Computed values

When an N atom (bonded to 2 C and Zr, and to Hf of the surface) of intact adsorbed ZrCp(NMe2)3 on a-HfO2 (6.7 OH/nm²) (θ = 0.84 nm⁻²) is calculated with r2SCAN+rVV10 (remark: one small patch, and a learned potential made the glass; a bond of the surface opens), the N-C bond length (min) is 1.46 Å, the longest N–C bond is 1.47 Å, the N–Zr bond length is 2.36 Å, the N–Hf bond length to the surface is 2.34 Å and the z coordinate relative to the highest non-hydrogen atom of the slab without adsorbate is 0.8 Å.